Computed values

compound, space group, case, method, ionization potential [eV]
BaReF6, R-3m, "(11-20) surface, 3.7 Å film", DFT (PBEsol), 5.10
AuRbSeS₂, C2/c, "(010) surface, 12.4 Å thick film", HSE06 hybrid DFT, 5.12
Ca2WO5, C2, "(001) surface, 10.7 Å film", DFT (PBEsol), 5.36
SiSTe, P2₁/c, "2D slab, 1 layer thick", TASK, 5.97
Ca2SnO4, Pbam, "(100) surface, 5.7 Å film", SG4, 5.05
HgCuAgSiS₄, I4̄, "(100) surface, 5.5 Å thick film", r2SCAN meta-GGA, 6.01
PtSr₂H₆, Cmce, "(110) surface, 10.2 Å thick film", r2SCAN meta-GGA, 3.98
PbFrCO₃F, P6̄m2, "(112̄0) surface, 13.5 Å thick film", DFT (PBEsol), 5.46
Al₂Ge₂O₇, C2/c, "(001) surface, 13.7 Å thick film", DFT (PBEsol), 7.93
CdInPSe, R3m, "(11-20) surface, 6.3 Å film", r2SCAN meta-GGA, 5.67
InAgMgSe₃, Cm, "(010) surface, 8.5 Å thick film", r2SCAN meta-GGA, 5.96
LiHTe, Pmc2₁, "(110) surface, 11.2 Å thick film", DFT (PBEsol), 4.97